Calculated properties

(100)-oriented Si0.5Ge0.5 with a bare surface (tilted dimers, p(2×2) superstructure), surface Ge atom (bonded to 2 Si and Ge, and to Ru of the adsorbate; 0.7 Å below the adsorbate-free surface's top heavy atom) beside intact adsorbed Ru(EtCp)2, surface coverage 0.82 nm⁻² | r²SCAN+rVV10 (remark: one random arrangement of the alloy; partly dissociated, with a bond stretched by over 18%) | shortest Ge-Si bond distance: 2.40 Å | longest Ge-Si bond distance: 2.44 Å | d(Ge–Ge): 2.41 Å | r(Ge_surf–Ru_ads): 2.46 Å
wurtzite ZnS alloyed with Cd at 50% of the cation sites, zero pressure, one Zn24Cd24S48 SQS, single-domain state | PBEsol (remark: not checked against measurements) | elastic stiffness C11: 102 GPa | elastic stiffness C12: 55 GPa | elastic stiffness C13: 46 GPa | elastic stiffness C33: 117 GPa | elastic stiffness C44: 20 GPa
gas-phase ion-pair formation e⁻ + Zr(OMe)4(PH3) → Zr(OMe)4⁻ + PH3⁺ + e⁻ | r²SCAN-D4//ωB97X-D3(BJ) (remark: not checked against measurements) | thermochemical reaction threshold ΔE(0 K): 10.14 eV
clean wz-ZnO(10-10) surface, surface Zn atom (bonded to 3 O, and to F of the adsorbate; 0.2 Å above the adsorbate-free surface's top heavy atom; one of 2 alike) beside reacted ClF3 (split into ClF2 (on O and Zn) and F (on Zn)), surface coverage 0.75 nm⁻² | r²SCAN on r²SCAN+rVV10 geometries (remark: other products may be lower) | ground-state partial charge on Zn from Bader analysis: 1.38 e | final-state Bader charge of Zn, including the core-hole charge: 1.95 e | range (max − min) of Zn 2p3/2 shifts over like atoms in the initial-state approximation: 0.12 eV
amorphous HfO2 on amorphous In3GaZn2O8, O atom (bonded to 1 Zn at 1.98 Å and 3 Hf at 2.06 to 2.55 Å; 2.1 Å from the defect's centre; 1.8 Å into the amorphous HfO2 from the interface) at an O vacancy (charge 0; 0.1 Å into the amorphous HfO2 from the interface) in a stack | PBEsol ΔSCF on HSE06 geometries (remark: atoms' shifts narrowly missed their lab check; one small model of the interface) | O 1s core-level shift with respect to the mean binding energy in the interior of a-HfO2 without the defect: 0.20 eV | initial-state contribution to the O 1s core-level shift relative to the mean line position inside defect-free amorphous HfO2: 0.53 eV | total minus initial-state O 1s BE shift, both measured from the mean line inside the amorphous HfO2 with the defect absent: -0.33 eV
a-In–Ga–Zn–O with cation ratio In:Ga:Zn = 4:1:1, Zn atom (bonded to 4 O at 1.88 to 2.00 Å), undefected host, quenched structure no. 5 | r2SCAN (remark: such values missed their lab check; a learned potential made the glass) | ⁶⁷Zn quadrupolar coupling constant C_Q: -19.8 MHz | EFG tensor asymmetry: 0.55
luzonite AlGa3As4, B_i, alloy with ordered site occupancies | DD-RSH-CAM | minimum B–Ga interatomic distance in charge state +1: 1.97 Å | minimum B–As interatomic distance in charge state -1: 1.95 Å
a-In–Ga–Zn–O with cation ratio In:Ga:Zn = 1:4:1, O atom (bonded to 1 In, 1 Ga and 1 Zn; 2.77 Å from the defect) at interstitial H (charge +1; as a hydroxyl; nearest metals Ga at 2.3 Å, Zn at 2.3 Å, Ga at 2.4 Å, Ga at 2.5 Å and In at 2.8 Å) | LAK on r²SCAN geometries (remark: such values missed their lab check; a learned potential made the glass) | nuclear quadrupole coupling constant C_Q of ¹⁷O: 5.12 MHz
a-InZnO (In:Zn = 1:3), O atom (bonded to 4 Zn; 2.89 Å from the defect) at an O vacancy holding two H (charge 0; as two H on metals; the missing O was bonded to 4 Zn; nearest metals Zn at 1.7 Å, Zn at 2.0 Å, Zn at 2.5 Å, Zn at 3.1 Å and Zn at 3.4 Å) | LAK on r²SCAN geometries (remark: such values missed their lab check; a learned potential made the glass; includes a lasting rearrangement of the glass) | nuclear quadrupole coupling constant C_Q of ¹⁷O: 1.65 MHz
diffusion of the Ti self-interstitial along the (011) twin boundary in C54 TiSi2, axes ordered a < b < c | RPBE (remark: not checked against measurements; a path might leave an antisite behind) | migration barrier in the easiest direction minus the bulk's, plus the segregation energy: -1.34 eV
the Si vacancy on Si-terminated C11b MoSi2(101), ideal cut, lowest-energy termination | r²SCAN + transition-state theory with r²SCAN vibrations (remark: this method missed its lab check on pure metals' adatoms; this ideal face wouldn't be stable in equilibrium; may not be converged with the cell's size) | log10 [δ_sD_s (cm³/s)] across [010], 100 °C, stoichiometric compound: -50.8 | log10 [δ_sD_s (cm³/s)] across [010], 300 °C, stoichiometric compound: -36.0 | log10 [δ_sD_s (cm³/s)] across [010], 400 °C, stoichiometric compound: -31.8
m-zirconium dioxide, C_O–Si_Zr center, charge +3, spin 1/2, on the O site with 3 Zr at a mean 2.09 Å, about C1 symmetry, nucleus: Zr with 6 O at 2.02 to 2.26 Å and 1 C at 2.73 Å, 2.73 Å from the atom with the most spin | r²SCAN on HSE06 geometries (remark: the isotropic part is numerically unsure by about 3 MHz; the isotropic part lacks core polarization; in a test radical the isotropic part was over 25% off the all-electron value) | ⁹¹Zr isotropic hyperfine coupling constant: 14.3 MHz
reaction Rh(acac)(cod)* → Rh(acac)* + cod* on Rh(211) precovered with 11.2 B per nm², 1.78 nm² cell, acac: acetylacetonate, cod: 1,5-cyclooctadiene | RPBE//rev-vdW-DF2 (remark: the surface itself rearranges; the barrier may be far too high, as the path may not begin at the reactant's lowest pose; DFT didn't follow the whole path; the reactant is unbound in this method, so this means little) | forward activation barrier from the adsorbed reactant: 1.10 eV
wet-etch step in which aqueous H2O2 breaks the W-O bond of the WO3 cluster model WO2(OH)-OWO2OH while keeping its own O-O bond, with 3 extra explicit water molecules and 1 M etchant, route where the new group first attaches to the metal | ωB97M-V/SMD//B3LYP-D4 (remark: this method missed its lab check; includes the metal's uptake of water; the metal may hold too few waters; forms with a further bridge, which can be much lower, were left out) | free energy of the W–O bond-forming transition state TS1 relative to the isolated reactants at 25 °C: -21.2 kJ/mol | ΔG(INT1) at 25 °C relative to separated reactants (scissile bond intact, incoming non-water ligand coordinated to the metal): -37.0 kJ/mol | relative free energy of the second transition structure (H transfer) at 25 °C, with the sum of the isolated reactants set to zero: -8.0 kJ/mol | relative free energy of the bond-intact second intermediate bearing a new non-aqua ligand on the metal (25 °C, sum of isolated reactants set to zero): -31.7 kJ/mol | ΔG(isolated reactants → TS3) at 25 °C with W-O bond breaking and H transfer in TS3: -13.6 kJ/mol
the reaction W((CH3)3CN)2(N(CH3)2)2(g) + CH3CH(CH3)OH(g) → W(s) + 2 CH3C(CH3)NH(g) + CH3C(CH3)O(g) + 2 CH3NCH2(g) + 2 CH4(g) | rev-vdW-DF2 (remark: this method missed its lab check, putting depositions too far uphill) | ΔE_el for the reaction: 3.10 eV | reaction free energy at 200 °C with each gas at 1 bar: -1.23 eV | reaction free energy at 300 °C with each gas at 1 bar: -2.04 eV | reaction free energy at 400 °C with each gas at 1 bar: -2.83 eV
monoclinic hafnia, Al_Hf–Sc_Hf center, charge -1, spin 1/2, about C1 symmetry, nucleus: Hf with 7 O at 2.03 to 2.28 Å, 3.68 Å from the atom with the most spin | PBEsol on HSE06 geometries (remark: this charge is never the stable one; the isotropic part lacks core polarization) | isotropic component of the ¹⁷⁷Hf hyperfine tensor: -4.33 MHz | dipolar ¹⁷⁷Hf hyperfine coupling constant T (A∥ = a_iso + 2T): 1.03 MHz
theta-aluminum oxide, Mo_i, ground-state configuration along the migration path | r2SCAN (remark: a rival form or path lies close; not checked against measurements) | relaxation volume in charge state +2 with the Fermi level at the valence band maximum: 15.7 Å3 | trace of the relaxation volume tensor for q = +2, E_F at the CBM: 30.1 Å3
post-reaction complex of the gas-phase protolysis Ir(OH)2F4 + H2O → Ir(OH)3F3 + HF, quartet state | ωB97X-D3(BJ) | S − S(separated reactants) at 298 K and 1 bar: -146.7 J/(mol K) | Hirshfeld charge of the first reactant fragment: -0.17 e | total spin population on the atoms of the first reactant: 2.63
Cu (copper) (space group #225), cleavage fracture on a (100) plane decorated with Ca_Cu substitutional defects, calcium sheet concentration 3.92/nm², equivalent to 1 in every 4 primitive planar cells, neutral supercell, split at an interlayer distance of 1.79 Å | r2SCAN (remark: this method missed its lab check) | change in relaxed work of separation per Ca atom (bulk-to-surface segregation energy, negative if embrittling): -2.68 eV | relative change in relaxed cleavage energy compared with the pristine crystal: -48.4 %
CF2C(OH)CHC(CF3)OH on Al/Cu-terminated η2-CuAl(001) (axis setting b < c < a) | detailed balance with unit sticking on RPBE//rev-vdW-DF2 (remark: the same calculation in rev-vdW-DF2 missed its lab check on binding energies) | log₁₀ of the desorption rate coefficient in s⁻¹ at 200 °C: 11.3 | log₁₀ of the desorption rate coefficient in s⁻¹ at 300 °C: 12.8 | log₁₀ of the desorption rate coefficient in s⁻¹ at 400 °C: 13.9
free-standing ZrO2 slab (parent phase: polar orthorhombic Pca21, orientation: (100), cation layers: 6), polar axis c, 1×2 cell, bare, doped with 1 La for Zr and 1 F for O per 51 Å² cell, dopants in the middle layers | r²SCAN+rVV10 (remark: not checked against measurements) | La solution energy with hexagonal La2O3 and HF as sources and monoclinic ZrO2 and H2O as sinks: -0.335 eV per La | magnitude of the doping-induced change in the vacuum-level step: 0.28 eV
defect complex of an oxygen vacancy and an added hydrogen atom near the a-HfO2/a-Al2O3 heterointerface, a-Al2O3 side of interface 1, d = 0.9 Å | HSE06 (remark: one site in one model; a metastable level; the glass itself may hold the carrier; this method missed its lab check) | +1/0 trap level above the valence band edge of amorphous HfO2: 5.01 eV
otherwise H-covered GaN(0001)-2×2 with N adatoms, reaction OH* + H* → H2O(g) (recombinative desorption) at an adatom and the nearest rest atom (N-H and Ga-OH), 1.05 nm² cell | transition-state theory on ωB97M-V//r²SCAN+rVV10 (remark: r2SCAN+rVV10 missed its lab check on barriers; the products lie above the transition state; the saddle may be that of another motion) | log10 of the rate coefficient for crossing the barrier, in s⁻¹, at 700 °C: -1.2 | log10 of the rate coefficient for crossing the barrier, in s⁻¹, at 900 °C: 1.2 | log10 of the rate coefficient for crossing the barrier, in s⁻¹, at 1100 °C: 3.0
N on O's site near the interface of amorphous Al2O3 on amorphous In3GaZn2O8, 5.3 Å into the amorphous Al2O3 from interface 1, at a site bonded to 4 Al | HSE06 (remark: one site in one model; this method missed its lab check) | +1/0 trap level above the valence band edge of amorphous In3GaZn2O8: 1.48 eV | conduction band minimum of amorphous In3GaZn2O8 minus the (+1/0) charge transition level: 0.78 eV | +1/0 trap level above the valence band edge of amorphous Al2O3: 1.57 eV | conduction band minimum of amorphous Al2O3 minus the (+1/0) charge transition level: 3.87 eV | 0/-1 trap level above the valence band edge of amorphous In3GaZn2O8: 2.00 eV | conduction band minimum of amorphous In3GaZn2O8 minus the (0/-1) charge transition level: 0.26 eV
first intermediate of Si–Ge bond scission in Si(OH)3-Ge(GeH3)3 (SiGe cluster model) by HF in water, 3 further explicit waters, etchant at 1 mol/L, associative path; at this point: adduct | ωB97M-V/SMD//B3LYP-D4 | Si-Ge Wiberg bond order (bond to the leaving group): 0.80 | net atomic charge of the silicon centre from intrinsic atomic orbitals: 1.64 e | leaving-germanium IAO charge: -0.23 e | Si-F WBO (newly formed bond): 0.45
a-In–Ga–Zn–O with cation ratio In:Ga:Zn = 2:1:1, In atom (bonded to 6 O; 3.84 Å from the defect) at an O vacancy with one H 2.6 Å away (charge -1; as H on metal; the missing O was bonded to 3 In; the metals nearest to the vacant site are In at 1.7 Å, In at 1.8 Å, In at 2.3 Å, In at 3.1 Å and Ga at 3.4 Å) | r2SCAN (remark: not checked against measurements; a learned potential made the glass; it may ionize in a larger cell; metals trap two of the electrons, and in HSE06 such forms are almost never as stable as charge +1; without the cell's charged background, about 0.2 eV higher per unit of positive charge; with the core hole its sign may differ) | initial-state In 1s core-level binding energy shift relative to the In average in the defect-free film: -0.09 eV | In 1s binding energy shift without final-state effects, relative to the same atom in the absence of the defect: -0.09 eV
amorphous TeO2, reaction Te-O + HF → Te-F + H-O of one molecule with one Te-O bond, at one 1.89 Å bond picked for a low transition state, with the attacked Te bonded to 4 O, and the leaving O to 2 Te at an angle of 107° to the bond | transition-state theory on r²SCAN+rVV10 (remark: not checked against measurements; a learned potential made the glass; the highest of 3 saddles; rough, as the saddle's unstable mode wasn't resolved; no tunnelling or back reaction) | log10 of the attempt frequency in s⁻¹ at 25 °C, including the zero-point energy factor: 12.8 | log₁₀ of the elementary-step rate constant in s⁻¹ once the molecule has reached the bond, at 400 °C: 8.6 | log10 of the reaction rate per bond in s⁻¹ at 400 °C, in equilibrium with the gas at 1 bar: 7.3 | log10 of the attempt frequency in s⁻¹ at 400 °C, including the zero-point energy factor: 12.8 | log₁₀ of the elementary-step rate constant in s⁻¹ once the molecule has reached the bond, at 900 °C: 10.4 | log10 of the reaction rate per bond in s⁻¹ at 900 °C, in equilibrium with the gas at 1 bar: 6.5
cubic gallium(III) arsenide, As_Ga–B_Ga center, energetically preferred configuration in each charge state | HSE06 | Fermi level above E_V at which the stable charge state changes between +2 and +1, for a hydrostatic volume change of -1.5%: 0.379 eV | Fermi level above E_V at which the stable charge state changes between +2 and +1, for a hydrostatic volume change of +1.5%: 0.367 eV | (+2/+1) transition level above the valence band maximum under -2% biaxial (001) in-plane strain, for the lowest-energy orientation: 0.282 eV | (+2/+1) transition level above the valence band maximum under +2% biaxial (001) in-plane strain, for the lowest-energy orientation: 0.185 eV | defect level E(+2/+1) − E_v in the most stable orientation, uniaxially stressed along [110] to -1% strain: 0.296 eV | defect level E(+2/+1) − E_v in the most stable orientation, uniaxially stressed along [110] to +1% strain: 0.293 eV
[VO(H2PO4)(H3PO4)(OH)(H2O)2]+ (solvent: water), distorted octahedral, singlet, ligand bound by 2 phosphoryl O, protonated at phosphoryl O ×5; ligand, in any protonation state: phosphate | B3LYP-D4/C-PCM with no outer waters | shortest V–O bond length to the ligand's phosphoryl O atoms: 1.904 Å | longest V–O(phosphoryl) distance: 1.926 Å | V–O(oxido) bond length: 1.555 Å | V–OH distance: 1.769 Å | shortest bond distance between vanadium and an aqua ligand: 2.082 Å | maximum V–O distance to coordinated water: 2.482 Å
a-In–Ga–Zn–O with cation ratio In:Ga:Zn = 5:1:6, O atom (bonded to 1 In and 3 Zn at 1.93 to 2.16 Å) (the lower in coupling of 2 such), undefected host, quenched structure no. 6 | HSE06 on r²SCAN geometries (remark: such values missed their lab check; a learned potential made the glass) | nuclear quadrupole coupling constant C_Q of ¹⁷O: 1.75 MHz
hydroxylated α-cristobalite SiO2(101) (single silanols, 4.9 OH/nm²), reaction Ga-O-H* + AlMe3 → Ga-O-AlMe2* + CH4 (next cycle's ligand exchange; following O-H* + GaMe3 → O-GaMe2* + CH4 and then O-GaMe2* + H2O → O-GaMe(OH)* + CH4 and then O-GaMe(OH)* + H2O → O-Ga(OH)2* + CH4; the grafted Ga is bonded to one O and one OH of the surface), 1.63 nm² surface cell | HSE06-D3(BJ)//r²SCAN+rVV10 (remark: the starting surface has a lower form) | slab ε_LUMO referenced to the vacuum level (after the step, any evolved gas removed): -1.53 eV
the reaction CO* → C* + O* on Ru/Si-terminated CsCl-type RuSi(110) precovered with 14.4 Si per nm², 0.97 nm² cell | harmonic transition-state theory on r²SCAN+rVV10//rev-vdW-DF2 (remark: the same calculation in rev-vdW-DF2 missed its lab check on clean surfaces' barriers; the surface itself rearranges) | log10 of the reverse rate constant in s⁻¹ at 300 °C, per site at unit coverages: -16.4 | log10 of the probability of reaction per surface impingement from the gas at 300 °C: -8.6